Calculated properties

## Mg2SnGeAs4 (I-4, no. 82)
DFT (LDA) results
remark: doubtful: it includes the strain energy of another functional's geometry
formation enthalpy: -0.26 eV atom⁻¹

## GaAl2As2Sb (Imm2), +3.6% biaxial strain in the (010) plane, other dimensions held
hybrid DFT (HSE06) results
calculated band-gap energy: 1.33 eV

## Ga3AlP2As2 (R3m, no. 160)
PET-MAD-S 1.6 (machine-learned potential) results
average lattice thermal conductivity at 300 K: 32.84 W/(m·K)
in-plane (⊥ c) lattice thermal conductivity at 300 K: 37.99 W/(m·K)
isotropic average of the lattice thermal conductivity tensor at 300 K in the absence of isotopic disorder: 33.68 W/(m·K)

## Ta4AlW5 (P4/mmm, no. 123)
r2SCAN+SOC results
calculated band-gap energy: 0.00 eV

## K2NaLiZn2Se4 (C222, no. 21)
PET-OMAD-S (machine-learned potential) results
bulk modulus: 25 GPa

## NaPdO6Br (P312)
evGW0@PBEsol results
calculated minimum direct energy gap: 3.395 eV

## In3AlAs2Sb2 (Cmm2)
SevenNet-l3i5 (machine-learned potential) results
formation enthalpy: -0.21 eV atom⁻¹

## BaBO3 (P1, no. 1)
DFT (r2SCAN) results
min. optical phonon freq. at Γ (imag. as negative): 50.73 cm-1
relative permittivity εr (electronic contribution, averaged over directions): 2.792
n_avg (long-wavelength limit, mean over directions): 1.671